DFT results

ωB97M-V//ωB97X-D3(BJ) run on gaseous Bi(vinyl), name: vinylbismuth finished: weight of Bi-centered 6p orbitals in the vertical-ionization hole orbital = 88 %, weight of C-centered 2p orbitals in the vertical-ionization hole orbital = 11 %, RMS radius of the orbital vacated by vertical ionization = 1.9 Å
ωB97M-V//ωB97X-D3(BJ) run on gaseous BiF2, name: bismuth difluoride finished: weight of Bi-centered 6p orbitals in the vertical-ionization hole orbital = 86 %, weight of F-centered 2p orbitals in the vertical-ionization hole orbital = 10 %, RMS radius of the orbital vacated by vertical ionization = 1.7 Å
ωB97M-V//ωB97X-D3(BJ) run on gaseous Bi(SiH3)2, name: bis(silyl)bismuth finished: weight of Bi-centered 6p orbitals in the vertical-ionization hole orbital = 91 %, weight of H-centered 1s orbitals in the vertical-ionization hole orbital = 7 %, RMS radius of the orbital vacated by vertical ionization = 1.9 Å